According to GFN1-xTB (tight binding), Si2CGe [Pmn21] (-2.25% equibiaxial strain in (001), other strain components zero) has a density of states within about 0.2 eV of the Fermi level of 0.080 states/eV per atom, an energy relative to the unstrained cell of 14.65 meV/atom and a mean in-plane stress, positive in tension of -6.759 GPa. According to revTPSS, NiAs-type PtSb [P63/mmc] (+2% biaxial strain in the (11-20) plane, other dimensions held) has a density of states within about 0.2 eV of the Fermi level of 0.509 states/eV per atom. At the SCAN level, CdBe4Au3 [R3] shows a density of states within about 0.2 eV of the Fermi level of 0.200 states/eV per atom. At the DFT (PBEsol) level, MnFe2Co [Pmmm] (uniaxial strain ε = -0.75% along [100]) shows a density of states within about 0.2 eV of the Fermi level of 0.964 states/eV per atom, a mean Fermi velocity of 2.525 10⁵ m/s, a spin polarisation near the Fermi level of 53.26 %, a largest spin moment on one atom of 2.498 μB, an energy relative to the unstrained cell of 0.317 meV/atom and a uniaxial stress, positive in tension of -1.348 GPa. At the PW91 level, TaCo3 [Pm-3m] (on the lattice of TaRu3) shows a density of states within about 0.2 eV of the Fermi level of 1.046 states/eV per atom, a mean Fermi velocity of 1.917 10⁵ m/s, a spin polarisation near the Fermi level of -93.58 %, a shear modulus (Hill average) of 52.48 GPa, a Young's modulus (Hill average) of 130.2 GPa and an elastic constant C11 of 121.7 GPa. At the vdW-DF-cx level, NaLiNbS2 [P3m1] shows a density of states within about 0.2 eV of the Fermi level of 0.450 states/eV per atom. At the DFT-LDA level, MoSi2C3 [Imm2] (uniaxially strained by -2.25% along [100], zero transverse strain) shows a density of states within about 0.2 eV of the Fermi level of 0.389 states/eV per atom. According to DFT-LDA, RbC8 [P6/mmm] has a density of states within about 0.2 eV of the Fermi level of 0.240 states/eV per atom. At the r2SCAN+rVV10 level, LaYTi2O6 [P4/mmm] (in the LaYAl2O6 lattice) shows a density of states within about 0.2 eV of the Fermi level of 0.350 states/eV per atom. According to DFT (PBEsol), ordered Cd0.75Mg0.25 [R-3m] has a density of states within about 0.2 eV of the Fermi level of 0.329 states/eV per atom and a mean Fermi velocity of 10.97 10⁵ m/s. According to DFT (PBEsol), Cr3MnSi4 [R3] has a density of states within about 0.2 eV of the Fermi level of 1.004 states/eV per atom and a spin polarisation near the Fermi level of 9.47 %. According to DFT (PBE), ZrRuPtSi2 [I-4m2] (in the ZrRuNiSi2 lattice) has a density of states within about 0.2 eV of the Fermi level of 0.356 states/eV per atom, a Drude plasma energy (mean over directions) of 5.305 eV, a Drude plasma energy (in the basal plane) of 4.521 eV, a Drude plasma energy (along c) of 6.599 eV, a resistivity times mean free path, ρλ (mean over directions) of 11.84 10⁻¹⁶ Ω m² and a resistivity times mean free path, ρλ (in the basal plane) of 15.58 10⁻¹⁶ Ω m². According to PW91, Ti4C3 [R3m] (uniaxial strain ε = +2% along [0001]) has a density of states within about 0.2 eV of the Fermi level of 0.399 states/eV per atom. At the DFT (PBEsol) level, NbVCSi [P4/mmm] (on the lattice of NbTaCSi) shows a density of states within about 0.2 eV of the Fermi level of 0.723 states/eV per atom and a mean Fermi velocity of 3.993 10⁵ m/s. At the BLYP level, PbCdS2 [P4/mmm] (external pressure of 1.5 GPa) shows a density of states within about 0.2 eV of the Fermi level of 0.140 states/eV per atom. At the PW91 level, HfZr2CN2 [I4mm] (+2.4% (001) biaxial strain) shows a density of states within about 0.2 eV of the Fermi level of 0.287 states/eV per atom, an energy relative to the unstrained cell of 24.42 meV/atom and a mean in-plane stress, positive in tension of 12.02 GPa.